Calculated properties

crystal	symmetry	case	theory	remark	result
W2NbAl	P42/mmc	-	PBEsol	-	mean atomic volume 15.7 Å^3/atom
In5PAs2Sb2	C2/m	-	MS-PBEl	-	DOS within ~0.2 eV of EF 0.500 states/eV per atom
ScGa2AlN4	Cmmm	+3% biaxial strain in the (010) plane	PET-MAD-S 1.6 (machine-learned potential)	without LO-TO splitting	highest-frequency Γ mode without LO–TO splitting 712 cm⁻¹
VZrTa4N6	P-6	-	MACE-MPA-0 (machine-learned potential)	without LO-TO splitting	highest-frequency Γ mode without LO–TO splitting 486 cm⁻¹
Sn2GaAgBa	I4mm	-	r2SCAN	-	DOS within ~0.2 eV of EF 0.325 states/eV per atom; direction-averaged Drude plasma frequency 5.073 eV; unscreened plasma energy in the basal plane 5.768 eV; intraband plasma energy for polarisation parallel to the c axis 3.266 eV; product of resistivity and electron mean free path, averaged over directions 17.16 10⁻¹⁶ Ω m²; in-plane ρ0 × λ (⊥ c) 13.81 10⁻¹⁶ Ω m²
LaLuCu2O2Se2	P4mm	on the lattice of LaLuCu2O2Te2	mTASK	-	computed direct band gap 1.857 eV
Pb4SnSe2Te3	R3m	-1.5% biaxial strain in the (0001) plane	MACE-MPA-0 (machine-learned potential)	-	mean atomic volume 32.3 Å^3/atom
Al2MgSe4	I-42m	-	r2SCAN	-	lowest ω_opt(Γ) (< 0 if imaginary) 94.38 cm⁻¹; directionally averaged lattice thermal conductivity κL at 300 K 13.03 W/(m K); in-plane (⊥ c) lattice thermal conductivity at 300 K 15.66 W/(m K); c-axis lattice thermal conductivity at 300 K 7.781 W/(m K); directionally averaged lattice thermal conductivity at 300 K without isotope scattering 13.79 W/(m K)
InZnAgMn	P4mm	-	LDA	doubtful: it relaxed to a cell whose proportions differ from the given one's by over 8%	DOS within ~0.2 eV of EF 0.456 states/eV per atom; mean Fermi velocity ⟨vF⟩ 3.929 10⁵ m/s; spin polarization around the Fermi energy -21.73 %; maximum atom-resolved spin moment 2.268 μ_B
InPdNb4	P2/m	-	LDA	-	DOS within ~0.4 eV of EF 0.714 states/eV per atom
NbHfCo4Si4	Cmmm	+2.4% uniaxial strain along [100], other dimensions held	rSCAN	-	DOS within ~0.2 eV of EF 0.468 states/eV per atom
CdSbBr	P21/m	-	LDA	doubtful: this method may have relaxed the cell to another structure than the given one	directional harmonic mean hole mass ⟨1/mh*⟩⁻¹ 0.508 mₑ
In4As3Bi	P-43m	-	revPBE0	-	computed band gap 0.45 eV
ZrWCoSi2	I-4m2	+3% biaxial strain in the (110) plane	r2SCAN	-	net spin moment 0.48 μB per atom
Cs2NaRhF6	Fm-3m	+4.5% biaxial strain in the (001) plane, other dimensions held	r2SCAN50	-	computed direct band gap 8.794 eV
Cd2SSe	R3m	-	MS1	-	mean atomic volume 27.4 Å^3/atom